Calculated properties

formula & space group & method & mean atomic volume [Å3/atom] \\
\hline
hafnium zirconium boride (HfZrB4) & #191 & LDA & 9.7 \\